- β-silver vanadium trioxide (space group Cm), W-on-vanadium substitution (W_{V}), site 2a at 0.42 0 0.64: r²SCAN with HSE06 band edges (remark: further charges may be stable) no-phonon line energy for hole trapping by the defect in charge state 0 2.34 eV, Franck–Condon shift for hole capture at charge 0 0.54 eV, avg. phonon energy (h⁺ capture at q = 0) 72 meV, Huang–Rhys factor S (lower bound, hole capture, q = 0) 7.5, classical barrier ΔE_b for non-radiative hole capture in the 0 charge state 1.50 eV, peak emission energy E_em for hole capture at charge 0 (if radiative) 1.80 eV